First-principles data

Formula & Space group & Case & Method & Remark & Result \\
\hline
the aqueous reaction H2O + Si(OH)3(OB(OH)2) → B(OH)3 + Si(OH)4 & - & undissociated molecules at 1 mol/L in pure water, no explicit solvent & ωB97M-V/C-PCM//B3LYP-D4 & checked against only a few measurements & reaction free energy at 25 °C -9.5 kJ mol⁻¹ \\
reaction Mo((CH3)3CN)N* → Mo((CH3)3CN)* + N* on Mo/N-terminated β-Mo2N(001) & - & - & harmonic transition-state theory on r²SCAN+rVV10//rev-vdW-DF2 & the same calculation in rev-vdW-DF2 missed its lab check on barriers; the program warned about an electronic state & log10 k_fwd (s⁻¹) at 200 °C 1.1; log10 k_fwd (s⁻¹) at 300 °C 3.2; log10 k_fwd (s⁻¹) at 400 °C 4.7; log10 of the reverse rate coefficient in s⁻¹ per surface site at 300 °C, for unit coverages of the reacting species 7.3 \\
reaction Co(iPr-amd)2* → Co(iPr-amd)* + iPr-amd* on Co/Si-terminated CoSi(100) & - & iPr-amd: N,N'-diisopropylacetamidinate & harmonic transition-state theory on r²SCAN+rVV10//rev-vdW-DF2 & the same calculation in rev-vdW-DF2 missed its lab check on barriers; the energy of spin polarization is rev-vdW-DF2's; may be off by tenths of an eV, from the treatment of spin; may be bound too weakly, as this method favours another spin; the barrier may be far too high, as the path may not begin at the reactant's lowest pose; only an estimate, as no saddle converged; the slab's lower magnetic state isn't used & log10 of the reverse rate coefficient in s⁻¹ per surface site at 300 °C, for unit coverages of the reacting species -9.0 \\
gas-phase reaction BCl2(NHtBu) → BCl2(NH2) + Me2C=CH2 & - & - & CCSD(T)//PBE0-D3(BJ) & not checked against measurements & reaction enthalpy ΔHr at T = 298 K 64.6 kJ mol⁻¹ \\
gaseous SnH2(OMe2) & - & name: (dimethyl ether)dihydridotin & ωB97M-V//ωB97X-D3(BJ) & not checked against measurements & vertical ionisation energy (VIE) 7.87 eV; first adiabatic ionization energy 7.30 eV; AEA (anion consists of loosely bound fragments) 0.71 eV; vertical detachment energy (VDE) of the anion as a loosely bound fragment complex 1.34 eV \\
Si dangling bond (backed by three Si) near the interface of HfO2/SiO2 on Si(001) (model 2) & - & depth 0.8 Å in the Si, upper (001) face against SiO2, interface 1 & TASK & one site in one model; one charge is only metastable; the same calculation in HSE06 failed its lab check & defect level (+1/0) above EV of silicon -0.24 eV \\
clean copper (111) surface & - & (dimethylamino)dimethyl(octyl)silane adsorbed, simulation cell cross-section 1.48 nm² & transition-state theory on optB88-vdW//r²SCAN+rVV10 & not checked against measurements; crowded by its periodic images & Arrhenius activation energy for molecular desorption (250 °C) 1.67 eV; log10 of the molecular desorption rate constant in s⁻¹ at 150 °C 0.8; log10 of the molecular desorption rate constant in s⁻¹ at 250 °C 4.6; log10 of the molecular desorption rate constant in s⁻¹ at 350 °C 7.2; log10 of the molecular desorption rate constant in s⁻¹ at 450 °C 9.0 \\
H2S adsorbed on fluorinated hexagonal La2O3(0001), with 15.0 F per nm² & - & coverage 0.83 × 10¹⁴ cm⁻², molecular state & rev-vdW-DF2//r²SCAN+rVV10 & not checked against measurements; one of several forms of this termination; the surface is metastable, as it has a lower form & adsorption energy, negative when adsorption is favourable -0.45 eV \\
loss of one H atom from adsorbed CH3CHCHC(CH3)O to the surface, forming CH3CCHC(CH3)O* and H*, on Al-terminated RuAl(100) & - & - & harmonic transition-state theory on optB88-vdW//rev-vdW-DF2 & the same calculation in rev-vdW-DF2 missed its lab check on barriers & log10 k_fwd (s⁻¹) at 200 °C 0.8; log10 k_fwd (s⁻¹) at 300 °C 3.0; log10 k_fwd (s⁻¹) at 400 °C 4.6; log10 of the reverse rate coefficient in s⁻¹ per surface site at 300 °C, for unit coverages of the reacting species 9.2; base-10 logarithm of the reactive sticking coefficient at 300 °C 0.0 \\
perovskite-type BiAlO3 & - & relaxed to zero stress, R3c symmetry, referred to the pseudocubic cell with a ≤ b ≤ c & PBEsol & - & lattice parameter a 3.805 Å; b 3.805 Å; unit-cell edge length c 3.805 Å; V/Z 55.08 Å3 \\
one Cl atom replacing one O atom in amorphous Ga-Zn oxide (Ga:Zn atomic ratio 2:1) & - & O site originally coordinated by three Ga atoms at 1.86, 1.92 and 2.02 Å & r²SCAN & a learned potential made the glass; not checked against measurements; one site in one model & V_O filling energy per ½Cl2 (charge 0 vacant, +1 occupied, εF at the CBM, negative if energy is released) -2.25 eV; V_O filling energy per ½Cl2 (charge +2 vacant, +1 occupied, εF at the CBM, negative if energy is released) -2.07 eV \\
benzotriazole adsorbed on hydroxylated monoclinic HfO2(-111), with 2.3 terminal OH and 2.3 bridging OH per nm² & - & coverage 0.76 × 10¹⁴ cm⁻², molecular state & ωB97M-V//r²SCAN+rVV10 & not checked against measurements & adsorption energy, negative when adsorption is favourable -1.68 eV \\
transition state for WCl5 + cyclo[OSiH2OSiH2OSiH2] → W(OSiH2OSiH2OSiH2Cl)Cl4 in the gas phase & - & doublet path; second reactant: a molecular model of a siloxane ring of three Si; surface modeled: silica & ωB97X-D3(BJ) & - & Si-Cl distance (forming bond) 2.30 Å; MBO of the forming Si–Cl bond 0.70 \\
4H-SiC & P63mc & N on C's site next to a vacancy of Si, 4H polytype, charge 0, spin 3/2, on the hexagonal site of C and the quasi-cubic site of Si, about Cs symmetry, nucleus: Si with 4 C at 1.84 to 1.89 Å, 1.84 Å from the atom with the most spin, mean of 2 alike & r²SCAN on HSE06 geometries & a state with opposed spins is lower; not HSE06's ground state; the isotropic part lacks core polarization & Fermi-contact hyperfine coupling a for silicon-29 11.6 MHz; ²⁹Si anisotropic hyperfine parameter b (with A∥ = a + 2b) 0.09 MHz \\
gaseous FeO2 & - & name: iron dioxide & PBE0-D3(BJ)//ωB97X-D3(BJ) & the double hybrid and the other functionals disagree; a ground state's spin is unsure & vertical ionisation energy (VIE) 10.72 eV \\
amorphous In-Ga-Zn oxide (In:Ga:Zn = 1:3:6) & - & Zn atom (bonded to 5 O at 1.87 to 2.23 Å), defect-free, quenched sample 1 & HSE06 on r²SCAN geometries & such values missed their lab check; a learned potential made the glass & ⁶⁷Zn quadrupole coupling C_Q (eQV_zz/h) -23.7 MHz \\
(101) face of alpha-cristobalite SiO2 carrying 4.9 hydroxyls per square nanometre as single silanols & - & Al atom (bonded to 3 N, and to O of the surface) of intact adsorbed Al(NMe2)3, coverage = 0.61/nm2 & r²SCAN on r²SCAN+rVV10 geometries & at best metastable, as a reacted form is lower & Bader atomic charge q(Al) in the electronic ground state 2.42 e; final-state partial charge on Al from Bader analysis, including the charge of the core hole 2.76 e; adsorbate's uptake of Bader electrons in response to core ionisation (overstates the charge transfer) 0.15 \\
amorphous InGaZnO_x (In/Ga/Zn molar ratio 5/1/3) & - & In atom (bonded to 5 O; to 6 O without the defect; 2.29 Å from the defect) at an O vacancy (charge +2; the missing O was bonded to 3 In and 1 Zn; nearest metals In at 2.3 Å, In at 2.3 Å, Zn at 2.6 Å, In at 2.6 Å and In at 3.7 Å) & r²SCAN & such values missed their lab check, which had only other elements; a learned potential made the glass & C_Q(¹¹⁵In) -124 MHz; EFG asymmetry parameter η 0.30 \\
β-silicon nitride & - & P-vacancy pair (P_{Si}–V_{N}), charge -1, spin 1/2, on the N site with 3 Si at a mean 1.74 Å, about C1 symmetry, nucleus: Si with 3 N at 1.78 to 1.83 Å, 2.82 Å from the atom with the most spin & HSE06 & this charge is never the stable one; the isotropic part lacks core polarization & Fermi-contact hyperfine coupling a for silicon-29 -402 MHz; ²⁹Si anisotropic hyperfine parameter b (with A∥ = a + 2b) -20.0 MHz \\
bilayer of GaSe-type In2SSe (S-In-In-Se from the bottom) on InSe midway between AbbA BccB and AbbA CaaC stacking & - & registry given bottom first, anions in caps, strained to a shared lattice constant a & optB86b-vdW & not checked against measurements & out-of-plane potential difference (top minus bottom, in vacuum) 178.7 mV \\
O vacancy occupied by two H in amorphous In-Ga-Zn oxide with In:Ga:Zn = 5:1:6 & - & averaged across sites & DD-PBE0 & a learned potential made the glass; not checked against measurements; some of its traps are shallow in r2SCAN, and may ionise in a larger cell & Ec − ε(0/2+) -0.49 eV; (+2/0) charge transition level below the conduction band minimum, after any downhill hop in each charge state -0.43 eV \\
monoclinic IGZO & P2/m & Sn-vacancy pair (Sn_{Ga}–V_{Zn}), Ga and Zn ordered in rows, charge 0, spin 1/2, about C1 symmetry, nucleus: In with 6 O at 2.13 to 2.22 Å, 2.22 Å from the atom with the most spin, the lower in isotropic coupling's size of 2 such & DD-PBE0 on HSE06 geometries & this charge is never the stable one; the isotropic part lacks core polarization & ¹¹⁵In isotropic hyperfine constant -168 MHz; anisotropic ¹¹⁵In hyperfine interaction constant b (A∥ = a + 2b) 1.27 MHz \\
one F atom replacing one O atom in amorphous In-Ga oxide (In:Ga atomic ratio 1:5) & - & on the site of a host O formerly bound to Ga (1.89 Å), Ga (1.93 Å), Ga (2.06 Å) and Ga (2.28 Å) & HISS & a learned potential made the glass; not checked against measurements; one site in one model; includes a lasting rearrangement of the glass & V_O filling energy per ½F2 (charge 0 vacant, +1 occupied, εF at the CBM, negative if energy is released) -4.89 eV; V_O filling energy per ½F2 (charge +2 vacant, +1 occupied, εF at the CBM, negative if energy is released) -5.10 eV \\
hexagonal titanium & P6_3/mmc & vacancy-mediated migration of Ag, occupying the Ti lattice site, associated with a missing Ti atom & optB86b-vdW on r²SCAN geometries & not checked against measurements & migration energy in the (001) plane 0.70 eV; upper limit on the migration energy for diffusion in all three dimensions 0.86 eV; highest saddle-point energy for solute jumps, relative to the most stable solute–vacancy pair 0.70 eV; Eb(solute–vacancy), with Eb > 0 for attraction 0.15 eV \\
PF2* → PF* + F* on Al/Co-terminated CoAl(110) & - & - & r²SCAN+rVV10//rev-vdW-DF2 & not checked against measurements; the slab's lower magnetic state isn't used & reaction energy at infinite separation of the adsorbed species -0.05 eV \\
interstitial H near the interface of Al2O3 on Si(001) & - & 6.4 Å into the amorphous Al2O3 from interface 2, the lower (001) face of Si against Al2O3, bonded to 1 O at charge +1, bonded to 2 Al at charge -1, Fermi level at the VBM of Si, against H2 molecules & HISS & one site in one model; not checked against measurements & defect formation energy in charge state +1 -0.55 eV; defect formation energy in charge state -1 1.72 eV \\
B3 aluminum antimonide & - & P interstitial & r²SCAN+rVV10 with HSE06 band edges & a lower state may be missing; spin-orbit coupling matters here, and is left out; a charge may not be stable & ε(0/+) − Ev 0.66 eV; Ec − ε(0/+) 1.10 eV; ε(−/0) − Ev 0.74 eV; Ec − ε(−/0) 1.02 eV \\
CH3C overlayer on CoSi2(110) with both Co and Si exposed & - & cell cross-section 1.21 nm^2 & optB88-vdW//rev-vdW-DF2 & not checked against measurements; the surface itself rearranges; a forced packing, past saturation & mean formation energy per adsorbate at 10.7 per nm², against CH4(g) and H2(g) 2.55 eV \\
an adlayer of atomic H on Pt(111) & - & 1.29 nm² cell & RPBE//rev-vdW-DF2 & - & E_form per adsorbate (mean, 14.8 nm⁻², H2(g) reference) -0.21 eV; E_form per adsorbate (mean, 17.1 nm⁻², H2(g) reference) -0.15 eV; E_form per adsorbate (mean, 21.8 nm⁻², H2(g) reference) -0.08 eV; E_form per adsorbate (mean, 23.3 nm⁻², H2(g) reference) -0.04 eV \\
amorphous InGaZnO_x (In/Ga/Zn molar ratio 1/2/1) & - & O atom (bonded to 3 Ga; 3.35 Å from the defect) at interstitial H (charge -1; as a hydroxyl; nearest metals Zn at 2.3 Å, Ga at 2.4 Å, Zn at 2.9 Å, In at 2.9 Å and Ga at 3.0 Å) & r²SCAN & such values missed their lab check; a learned potential made the glass; metals trap two of the electrons, and in HSE06 such forms are almost never as stable as charge +1; includes a lasting rearrangement of the glass & nuclear quadrupole coupling constant C_Q of ¹⁷O 5.15 MHz; EFG asymmetry parameter η 0.45 \\
the reaction CH3CHCH* → CH3CHC* + H* on Al-terminated θ-CuAl2(001) & - & - & harmonic transition-state theory on rev-vdW-DF2 & this method missed its lab check on barriers & log10 k_fwd (s⁻¹) at 200 °C 2.6; log10 k_fwd (s⁻¹) at 300 °C 4.5; log10 k_fwd (s⁻¹) at 400 °C 5.9; log10 of the reverse rate coefficient in s⁻¹ per surface site at 300 °C, for unit coverages of the reacting species 9.4 \\
wurtzite AlN with Hf on 6.25% of the cation sites and compensating vacancies on 2.08% of the cation sites & - & (0001) film at -1% biaxial strain, one quasi-random Al44Hf3N48 cell & LDA & the same calculation in r2SCAN+rVV10 missed its lab check & k_t² 7.9 % \\